DFT results

β-Ga$_{2}$O$_{3}$ (C2/m), bismuth incorporated on the gallium sublattice (Bi$_{\mathrm{Ga}}$), 1×10²⁰ cm⁻³ neutral defects on octahedrally coordinated Ga sites, at 300 K within the relaxation time approximation | r2SCAN + T-matrix and Boltzmann transport (remark: this method missed its lab check) | cut-off frequency below which phonon modes account for 50% of the lattice heat conduction: 2.4 THz | phonon MFP Λ at κ$_{cum}$/κ$_{L}$ = 50%: 30 nm
wurtzite GaN (P6$_{3}$mc), niobium incorporated on the gallium sublattice (Nb$_{\mathrm{Ga}}$), q = +1, 1 unpaired spin, defect density 1e20 cm⁻³, RTA at 300 K without phonon-carrier scattering | HSE06 (partly with r2SCAN force constants) + T-matrix and Boltzmann transport (remark: the same calculation in r2SCAN missed its lab check on dopants that give free carriers; the defect's scattering is probably a little low; leaves out scattering by the defect's spin or reorientation; from a small supercell, whose images affect the defect strongly) | cut-off frequency below which phonon modes account for 50% of the lattice heat conduction: 3.8 THz | phonon MFP Λ at κ$_{cum}$/κ$_{L}$ = 50%: 190 nm
zinc-blende ZnSe (F-43m), P on Se's site, charge -1, no free-carrier scattering, 1e20 defects/cm³, 300 K, relaxation-time approximation | r2SCAN + T-matrix and Boltzmann transport (remark: this method missed its lab check on dopants that give free carriers; the defect's scattering is probably a little low) | cut-off frequency below which phonon modes account for 50% of the lattice heat conduction: 1.3 THz | phonon MFP Λ at κ$_{cum}$/κ$_{L}$ = 50%: 120 nm
ZnTe (F$\bar{4}$3m), hydrogen incorporated on the tellurium sublattice (H$_{\mathrm{Te}}$), q = +1, H relaxed off-site to a vacancy–interstitial-like geometry, no electron–phonon scattering, defect density 1e20 cm⁻³, T = 300 K, relaxation time approximation | HSE06 (partly with r2SCAN force constants) + T-matrix and Boltzmann transport (remark: the same calculation in r2SCAN missed its lab check on dopants that give free carriers; the defect's scattering is probably a little low) | cut-off frequency below which phonon modes account for 50% of the lattice heat conduction: 0.84 THz | phonon MFP Λ at κ$_{cum}$/κ$_{L}$ = 50%: 180 nm
zinc-blende AlP, boron incorporated on the phosphorus sublattice (B$_{\mathrm{P}}$), neutral defect with 2 unpaired electrons, concentration 1 × 10²⁰ cm⁻³, T = 300 K, RTA | PBEsol (partly with r2SCAN force constants) + T-matrix and Boltzmann transport (remark: the same calculation in r2SCAN missed its lab check; leaves out scattering by the defect's spin or reorientation; rough, as its electronic state depends on the k-points) | cut-off frequency below which phonon modes account for 50% of the lattice heat conduction: 2.6 THz | phonon MFP Λ at κ$_{cum}$/κ$_{L}$ = 50%: 97 nm